formula & system & functional & remark & effective formation energy with chemical potentials set by the stoichiometric bulk crystal at 300 °C [eV] \\
\hline
the W vacancy on Si/W-terminated C11b WSi2(103) & ideal cut & PBEsol & not checked against measurements; uses lower magnetic states in which it wasn't relaxed; this ideal face wouldn't be stable in equilibrium; may not be converged with the cell's size & -0.64 \\